First-principles data

| Formula | Case | Theory | Remark | Result |
|---|---|---|---|---|
| amorphous mixed oxide of indium, gallium and zinc in the atomic proportions 1:2:1 | O atom (bonded to 3 Ga; 3.84 Å from the defect) at an O vacancy (charge +2; the missing O was bonded to 1 In, 1 Ga and 1 Zn; nearest metals In at 2.1 Å, Zn at 2.3 Å, Ga at 2.6 Å, Ga at 3.7 Å and Ga at 3.9 Å) | r2SCAN | such values missed their lab check; a learned potential made the glass | ¹⁷O QCC (C_Q) 5.19 MHz; asymmetry parameter η of the electric field gradient tensor 0.41 |
| amorphous In-Ga-O with In:Ga = 2:1 | O atom (bonded to 2 In and 1 Ga; 3.58 Å from the defect) at an O vacancy (charge +2; the missing O was bonded to 3 In; nearest metals In at 2.3 Å, In at 2.6 Å, Ga at 2.9 Å, In at 3.3 Å and Ga at 3.4 Å) | LAK on r²SCAN geometries | such values missed their lab check; a learned potential made the glass | ¹⁷O QCC (C_Q) 4.66 MHz |
| amorphous Ga-Zn-O with Ga:Zn = 1:2 | O atom (bonded to 1 Ga and 3 Zn at 1.87 to 2.19 Å), defect-free, quenched sample 3 | r²SCAN with semicore states | such values missed their lab check; a learned potential made the glass; the sign means little, as η is near 1 | ¹⁷O QCC (C_Q) 3.05 MHz |
| amorphous mixed oxide of indium, gallium and zinc in the atomic proportions 3:2:1 | O atom (bonded to 2 In and 1 Zn; 2.46 Å from the defect) at interstitial H (charge -1; as H on metal; nearest metals In at 1.8 Å, In at 1.9 Å, In at 2.7 Å, In at 3.0 Å and Zn at 3.2 Å) | r2SCAN | such values missed their lab check; a learned potential made the glass; usually not the lowest form at this charge | ¹⁷O QCC (C_Q) 2.75 MHz; asymmetry parameter η of the electric field gradient tensor 0.28 |
| amorphous Ga-Zn oxide (Ga:Zn = 2:1) | O atom (bonded to 2 Ga and 1 Zn; 3.79 Å from the defect) at an O vacancy (charge 0; the missing O was bonded to 2 Ga and 1 Zn; nearest metals Ga at 1.4 Å, Zn at 1.7 Å, Ga at 1.8 Å, Zn at 3.3 Å and Ga at 3.5 Å) | LAK on r²SCAN geometries | such values missed their lab check; a learned potential made the glass | ¹⁷O QCC (C_Q) 4.88 MHz |
| amorphous In-Ga-O with In:Ga = 1:2 | O atom (bonded to 1 In and 2 Ga; 2.74 Å from the defect) at interstitial H (charge -1; as H on metal; nearest metals Ga at 1.7 Å, In at 1.9 Å, In at 2.4 Å, Ga at 2.9 Å and Ga at 3.4 Å) | LAK on r²SCAN geometries | such values missed their lab check; a learned potential made the glass; usually not the lowest form at this charge | ¹⁷O QCC (C_Q) 5.14 MHz |
| amorphous In-Ga-O with In:Ga = 1:5 | O atom (bonded to 1 In and 2 Ga; 3.40 Å from the defect) at an O vacancy holding two H (charge +2; as one H on metal and a hydroxyl; the missing O was bonded to 3 Ga; nearest metals Ga at 1.9 Å, Ga at 1.9 Å, Ga at 3.1 Å, Ga at 3.8 Å and Ga at 3.9 Å) | HSE06 on r²SCAN geometries | such values missed their lab check; a learned potential made the glass | ¹⁷O QCC (C_Q) 6.72 MHz |
| amorphous In-Ga oxide (In:Ga = 3:1) | O atom (bonded to 4 In at 2.14 to 2.31 Å), defect-free, quenched sample 6 | r²SCAN with semicore states | such values missed their lab check; a learned potential made the glass | ¹⁷O QCC (C_Q) -3.03 MHz |